Computed values

Calculations on rhombohedral Zr2N2ClBr (space group R3m, rhombohedral) with DFT-LDA yield a bulk modulus of 60 GPa. Calculations on orthorhombic PdAuSn8 (0 1 0) (space group C222, orthorhombic) (11.7 Å thick layer) with PET-OMAD-S (machine-learned potential) yield a surface energy of 0.39 J/m2. With DFT (PBE), we obtain for a neutral Ti vacancy (site 2 of 3) in HfTi6N7 (space group P-1) (28-atom cell) a density of states within about 0.4 eV of the Fermi level of 0.350 states/eV per atom. Calculations on a neutral missing Se atom in rock-salt strontium monoselenide (selenium-rich, 32 atoms/cell) with PET-OMat-S (machine-learned potential) yield a defect formation energy of 4.58 eV. With PET-MAD-S 1.6 (machine-learned potential), we obtain for a neutral missing Sc atom in hexagonal ScCu2N2I (space group P-6m2, hexagonal) (24-atom supercell, referenced to the pure elements) a defect formation energy of 4.81 eV. Calculations on a (100) thin film of Ru2GeSi (ca. 10 Å thick) with DFT (r2SCAN) yield a work function of 4.62 eV. Calculations on a sheet of HfZrS4 (space group P2/m) (1 layer) with hybrid DFT (HSE06) yield an ionization energy of 6.94 eV. Calculations on a neutral Ge-on-Si antisite defect (next to 4 Si) in orthorhombic GeSi2 (space group Imm2, orthorhombic) (silicon-rich, 30 atoms/cell) with DFT (PBEsol) yield a defect formation energy of 0.00 eV. With WC, we obtain for a neutral Pb vacancy in a sheet of PbS (36-atom cell) a work function of 4.64 eV. With DFT-LDA, we obtain for CuPt-ordered GaAlAs2 (11-20) (8.0 Å thick layer) a surface energy of 0.84 J/m2. As measured, ZnS (P63mc) has a band gap of 3.91 eV (2H, 2 K, gap at Gamma). With HSE06@PBE, we obtain for wurtzite zinc monosulfide (space group P63mc, hexagonal) a calculated band gap of 3.46 eV. With PET-OMAD-S (machine-learned potential), we obtain for monoclinic InAl3As3P (space group Cm, monoclinic) a highest zone-centre vibration of the computed cell of 405.9 cm⁻¹ and an energy of mixing from InAl3P4 and InAl3As4 in the I-42m structure of 1.591 meV/atom. With PBE+D3(BJ), we obtain for a two-dimensional crystal of orthorhombic MoSeTe (space group Pmma, orthorhombic) (1 layer thick) a mean electron mass of 0.62 m_e. With PET-MAD-S 1.6 (machine-learned potential), we obtain for hexagonal Pd3Zn (0001) (space group P63/mmc, hexagonal) (6.8 Å thick layer) a surface energy of 1.42 J/m2. Calculations on rhombohedral MgZnO2 (11-20) (space group R-3m, rhombohedral) (7.5 Å thick layer) with DFT (PBE) yield an electron affinity of 3.30 eV. With DFT (PBEsol), we obtain for cubic Li3Ag (1 1 0) (space group Fm-3m, cubic) (6.8 Å thick layer) (remark: doubtful) a density of states within about 0.2 eV of the Fermi level of 0.391 states/eV per atom. Calculations on orthorhombic W2SiGe3 (0 1 0) (space group Amm2, orthorhombic) (4.7 Å thick layer) with DFT (PBE) yield a density of states within about 0.2 eV of the Fermi level of 0.621 states/eV per atom. With DFT (r2SCAN), we obtain for Sc substituting for Y in C15 YIr2 (space group Fd-3m) (1 in 8) a substitution energy of 0.26 eV. With DFT-LDA, we obtain for a Se-for-Te substitution in rock-salt stannous telluride (space group Fm-3m, cubic) (1 of 16 replaced) (remark: doubtful: it includes the strain energy of another functional's geometry) a substitution energy of -0.15 eV. Calculations on an Al-for-Fe substitution in tetragonal Pt3Fe (space group P4/mmm, tetragonal) (1 of 8 replaced) with DFT-LDA yield a lattice constant a of 3.844 Å, a lattice constant c of 3.813 Å, a mean distance from the doped site to its 12 nearest neighbours of 2.718 Å and a change in volume per atom of 0.329 %. With DFT-LDA, we obtain for monoclinic RbKRe4As4 (space group C2/m, monoclinic) a density of states within about 0.2 eV of the Fermi level of 0.508 states/eV per atom. Calculations on the (11-20) surface of ZrNbN2 (space group P-6m2) (7.7 Å film) with DFT (PBE) yield a work function of 3.81 eV. Calculations on cubic Ru2FePb (space group Fm-3m, cubic) with DFT (PBE) yield a calculated band gap of 0.00 eV. In the lab, Co (phase not stated) shows an ordered moment of 1.71 μB (for Co, net of 3d and 4s parts, neutron diffraction). With r²SCAN+rVV10, we obtain for cubic Co (cobalt metal) (space group Fd-3m, cubic) a density of states within about 0.2 eV of the Fermi level of 0.787 states/eV per atom, a spin polarisation near the Fermi level of -68.32 % and a largest spin moment on one atom of 2.037 μB. Calculations on a sheet of BN (space group P-6m2) (1 layer) with r²SCAN+rVV10 yield an ionization energy of 6.04 eV. Calculations on a sheet of VSeTe (space group P-3m1) (2 layers) with PBE+D3(BJ) yield a largest spin moment on one atom of 0.831 μB. With DFT (PBE), we obtain for monoclinic CoNiCu2 (space group Cm, monoclinic) a density of states within about 0.4 eV of the Fermi level of 1.005 states/eV per atom, a spin polarisation near the Fermi level of -61.68 % and a largest spin moment on one atom of 1.726 μB. With PBE+D3(BJ), we obtain for monoclinic BiAsSb6Se12 (space group Pm, monoclinic) an energy of formation of -0.27 eV/atom. With DFT (r2SCAN), we obtain for tetragonal SnHfO4 (1 1 0) (space group I41md, tetragonal) (9.7 Å thick layer) an electron affinity of 5.16 eV. Calculations on a neutral missing S atom (next to 3 Ta) in trigonal TaWS2Se2 (space group P3m1, trigonal) (24-atom supercell) with PBE+D3(BJ) (remark: doubtful) yield a density of states within about 0.4 eV of the Fermi level of 0.328 states/eV per atom. With DFT (PBE), we obtain for monoclinic Cu3Al2 (0 0 1) (space group C2/m, monoclinic) (12.7 Å thick layer) (remark: doubtful: it includes the strain energy of another functional's geometry) a surface energy of 1.40 J/m2. As measured, VC (NaCl type, Fm-3m) has a band gap of 0 eV (a metal, no gap). Calculations on WC-type vanadium(IV) carbide with DFT (PBE) yield a calculated band gap of 0.00 eV.